DFT results

formula	case	theory	remark	reaction energy for separately adsorbed reactants and products [eV]
the reaction HBr* → Br* + H* on Mo(110) precovered with 3.6 Br per nm²	1.12 nm² cell	optB88-vdW//rev-vdW-DF2	not checked against measurements	-2.32
reaction cyclo[C(CH3)(O)CHCHCHCH]* → (MeCp)* + O* on Ru(0001)	-	optB88-vdW//rev-vdW-DF2	not checked against measurements	-1.40